Calculations on rhombohedral AlIn2GaO6 (R3) with DFT (PBE) yield an E_f of -1.92 eV per atom.

Calculations on tetragonal MgCdSn2As4 (I-4) with PET-OMat-S+D3(BJ) (machine-learned potential) yield an E_f of -0.16 eV per atom.

With r2SCAN meta-GGA, we obtain for GaInAs2 (C2/m) an E_f of -0.08 eV per atom.

With DFT-LDA, we obtain for YSc6InN8 (Pmm2) (remark: doubtful: it includes the strain energy of another functional's geometry) an E_f of -2.01 eV per atom.

Calculations on orthorhombic Ta3NbC3Si (Immm) with DFT-LDA yield an E_f of -0.26 eV per atom.

Calculations on rhombohedral SnSb2O6 (R3) with DFT (PBE) yield an E_f of -0.97 eV per atom.

With DFT (PBEsol), we obtain for hexagonal TaNbN2 (P-6m2) an E_f of -1.32 eV per atom.

Calculations on Ni3Si5Sb (P3m1) with SevenNet-0 (machine-learned potential) yield an E_f of -0.33 eV per atom.

Calculations on orthorhombic NbTaSi4 (Amm2) with SevenNet-l3i5 (machine-learned potential) yield an E_f of -0.45 eV per atom.

With DFT (PBE), we obtain for monoclinic Ti7NiSi8 (Cm) (remark: doubtful: it includes the strain energy of another functional's geometry) an E_f of -0.63 eV per atom.

Calculations on trigonal TiSiC2 (P3m1) with r2SCAN+rVV10 yield an E_f of -0.24 eV per atom.

With PBE+D3(BJ), we obtain for rhombohedral ReSSe (R3m) an E_f of -0.24 eV per atom.

With DFT (PBEsol), we obtain for rhombohedral InSc3O6 (R3) an E_f of -3.12 eV per atom.

With WC, we obtain for alpha-gallium(III) oxide (remark: doubtful: it includes the strain energy of another functional's geometry) an E_f of -1.91 eV per atom. In experiments on Ga2O3 (C2/m), the formation enthalpy is -1079 kJ/mol.

With PET-OMat-S+D3(BJ) (machine-learned potential), we obtain for tetragonal ZnGaAlSe4 (I-4) an E_f of -0.71 eV per atom.

Calculations on Cu3Fe2CoO6 (C2/m) with PBE+U yield an E_f of -1.10 eV per atom.